DFT results

At the r²SCAN+rVV10 level, the etch step (*O)3SiF + FNO(g) → (*O)2SiF2 + *ONO (FNO breaking the Si-O back bond) on a-SiO<sub>2</sub> with 4.1 surface OH sites per nm² (attack on the 1.60 Å bond of the Si with pre-reaction bonds to F (1.58 Å) and O (1.60, 1.61, 1.63 Å), in a cell of 1.45 nm²) (remark: this method missed its lab check on barriers; a lower path may exist; one patch of a glass that a learned potential made; one site of one small amorphous model; the reference surface relaxed to a lower form; the surface is metastable, as it has a lower form) shows an E<sub>a</sub> (from the adsorbed state) of 0.50 eV, an energy of the transition state with respect to the infinitely separated reactants of 0.00 eV, a reverse barrier height of 0.07 eV and an effective activation energy E<sub>a</sub>,eff (greatest rise from any state to any later state) of 0.50 eV.

At the HSE06-D3(BJ)//r²SCAN+rVV10 level, the etch step (*O)(*Si)(*SiH)SiH + HCl(g) → (*O)(*SiH)SiHCl + *SiH (HCl breaking the Si-Si back bond; O inserted in one of its back bonds) on H-terminated Si(100)-(2×1) (one H per dimer atom) (1.18 nm² supercell) (remark: r2SCAN+rVV10 missed its lab check on barriers) shows an E<sub>a</sub> (from the adsorbed state) of 1.61 eV, an energy of the transition state with respect to the infinitely separated reactants of 1.40 eV, a reverse barrier height of 2.24 eV and an effective activation energy E<sub>a</sub>,eff (greatest rise from any state to any later state) of 1.61 eV.